Mo substituting for Zr (3-fold site) in Zr3GeN2 (P63/mmc) (1 in 18) was studied in PET-OMat-S (machine-learned potential), where its ΔE_sub equals 1.98 eV.

Within rMS-RPBEl, InZn2LaMg (I-4m2, No. 119) is found to have a DOS near EF (about ±0.4 eV) of 0.539 states/eV per atom.

Within r²SCAN, Ga3NiMg2 (Cmcm, No. 63) is found to have a DOS near EF (about ±0.4 eV) of 0.320 states/eV per atom.

Within CAM-B3LYP, AlHg2CuSe4 (I-4, No. 82) is found to have a computed largest eigenvalue gap in the neighborhood of the Fermi level of 3.333 eV and a computed energy separation between the highest filled and lowest empty states of 3.333 eV.